Calculated properties

BEEF-vdW predicts that trigonal Ta5WAl2C4 [P-3m1] has a density of states within about 0.4 eV of the Fermi level of 0.316 states/eV per atom.
DFT-HSE06 predicts that a La substitutional on Y in rhombohedral YTaN2 [R-3m] (1 in 7) has a density of states within about 0.4 eV of the Fermi level of 0.282 states/eV per atom.
DFT-HSE06 predicts that Ti3WGe4Si4 [P2] has a density of states within about 0.4 eV of the Fermi level of 0.290 states/eV per atom.
DFT-r2SCAN gives tetragonal MnPd14Cu [P4/mmm] a density of states within about 0.4 eV of the Fermi level of 1.146 states/eV per atom, a spin polarisation near the Fermi level of -16.49 % and a largest spin moment on one atom of 4.258 μB.
r²SCAN+D3(BJ)-ATM gives a neutral Ca-on-In antisite defect (5-fold site) in tetragonal Ca2Zn4In3Ga [P-4m2] (30-atom cell) a density of states within about 0.4 eV of the Fermi level of 0.329 states/eV per atom.
DFT-HSE06 gives a Bi substitutional on Sb in orthorhombic CaPtSb [Pnma] (1 in 8) a density of states within about 0.4 eV of the Fermi level of 0.319 states/eV per atom.
v2-sregTM gives a Ca substitutional on Zr in WC-type zirconium monotelluride (12.5% Ca) a density of states within about 0.4 eV of the Fermi level of 0.588 states/eV per atom.
DFT-r2SCAN gives a Br substitutional on O in magnetite (ferrosoferric oxide) (1 in 16) a density of states within about 0.4 eV of the Fermi level of 0.462 states/eV per atom, a spin polarisation near the Fermi level of -99.81 %, a net spin moment of the cell of 55 μB and a largest spin moment on one atom of 3.973 μB.
HISS predicts that monoclinic Sc4BiSe2 [P21/m] has a density of states within about 0.4 eV of the Fermi level of 0.435 states/eV per atom.
DFT-PBEsol predicts that a neutral missing La atom in tetragonal La2Ir4RhGe3 [P-4m2] (30-atom cell) has a density of states within about 0.4 eV of the Fermi level of 0.599 states/eV per atom.
DFT-HSE06 gives tetragonal BaEuTi2O5 [I4mm] a density of states within about 0.4 eV of the Fermi level of 0.185 states/eV per atom, a spin polarisation near the Fermi level of 39.61 % and a largest spin moment on one atom of 6.886 μB.
DFT-HSE06 predicts that a Mn substitutional on W in tetragonal ZrWCoSi2 [I-4m2] (1 in 5) has a density of states within about 0.4 eV of the Fermi level of 0.358 states/eV per atom, a spin polarisation near the Fermi level of 2.22 %, a net spin moment of the cell of 13.9 μB and a largest spin moment on one atom of 3.360 μB.
r²SCAN+SOC predicts that an As substitutional on N in monoclinic Hf2ZrAgN [P2/m] (1 in 6) has a density of states within about 0.4 eV of the Fermi level of 0.515 states/eV per atom.
WC predicts that tetragonal La7Bi3N2 [I4/mmm] has a density of states within about 0.4 eV of the Fermi level of 0.782 states/eV per atom.
DFT-r2SCAN predicts that a neutral missing Sn atom in orthorhombic Ni8Sn2Sb [Immm] (33-atom cell) has a density of states within about 0.4 eV of the Fermi level of 0.911 states/eV per atom.
DFT-r2SCAN gives a Cs substitutional on Ba in rhombohedral Ba2Mg3Ag [R-3m] (1 in 8) a density of states within about 0.4 eV of the Fermi level of 0.786 states/eV per atom.